Calculated properties

With HSE, we obtain for La3RhAu (Cmcm, no. 63) (remark: doubtful: it includes the strain energy of another functional's geometry) a ΔE_f of -0.73 eV/atom. With r²SCAN+D3(BJ)-ATM, we obtain for ZnIn2GeN4 (I-42m, no. 121) (remark: doubtful: it includes the strain energy of another functional's geometry) a ΔE_f of -0.20 eV/atom. With r²SCAN+rVV10, we obtain for Na4AgI5 (R-3m, no. 166) a ΔE_f of -1.42 eV/atom. With GGA-PBEsol, we obtain for Al5PSb4 (Imm2, no. 44) a ΔE_f of -0.17 eV/atom. Calculations on TiVMoPt (F-43m, no. 216) with WC (remark: doubtful: it includes the strain energy of another functional's geometry) yield a ΔE_f of -0.43 eV/atom. Calculations on ZnInAsSe (R3m, no. 160) with GGA-PBEsol yield a ΔE_f of -0.38 eV/atom. With r²SCAN, we obtain for CsCl-type LuCd (Pm-3m) a ΔE_f of -0.33 eV/atom. With r²SCAN, we obtain for Sc10CoNi (P-1, no. 2) a ΔE_f of -0.10 eV/atom. Calculations on ZnPb3Se4 (Pm-3m) with r²SCAN+SOC yield a ΔE_f of -0.44 eV/atom. Calculations on VMo4Sn (Cmmm, no. 65) with mBEEF (remark: doubtful: it includes the strain energy of another functional's geometry) yield a ΔE_f of 0.06 eV/atom. Calculations on WMo9 (P4/mmm) with r²SCAN yield a ΔE_f of 0.00 eV/atom. Calculations on Rb2Pt3Se4 (Fmmm, no. 69) with GGA-PBEsol yield a ΔE_f of -0.65 eV/atom. Calculations on Ag3Cu (P63/mmc, no. 194) with PET-OMAD-S (machine-learned potential) yield a ΔE_f of 0.08 eV/atom. Calculations on Na2H6PtO6 (P-3, no. 147) with LDA (remark: doubtful: it includes the strain energy of another functional's geometry) yield a ΔE_f of -1.37 eV/atom. Calculations on Ca4In2Ga2P3N (I4mm) with GGA-PBEsol yield a ΔE_f of -0.68 eV/atom. With r²SCAN, we obtain for CaZnAl (Imm2, no. 44) a ΔE_f of -0.34 eV/atom. With MACE-MPA-0 (machine-learned potential), we obtain for Sn8Bi2As3P (Pm) a ΔE_f of 0.00 eV/atom. Calculations on NiSn (P63/mmc, no. 194) with r²SCAN-L (remark: doubtful: it includes the strain energy of another functional's geometry) yield a ΔE_f of -0.22 eV/atom. As measured, NiSn (phase not stated) has a formation enthalpy of -62.7 kJ/mol, or -0.325 eV/atom (298 K). With r²SCAN, we obtain for Rb4SSe (P4/mmm) a ΔE_f of -1.25 eV/atom. Calculations on LaMn2GeSi (I4mm, no. 107) with HSE (remark: doubtful: it includes the strain energy of another functional's geometry) yield a ΔE_f of -0.34 eV/atom. With HSE, we obtain for BeMg2SeS2 (Cm) a ΔE_f of -1.29 eV/atom. Calculations on KNa2Au3C6 (C2/m) with GGA-PBEsol yield a ΔE_f of 0.31 eV/atom. With rMS-RPBEl, we obtain for AuSnSb (Pbca, no. 61) (remark: doubtful: it includes the strain energy of another functional's geometry) a ΔE_f of -0.20 eV/atom. With LDA, we obtain for Zr4I4Br3Cl (P1, no. 1) (remark: doubtful: it includes the strain energy of another functional's geometry) a ΔE_f of -1.51 eV/atom.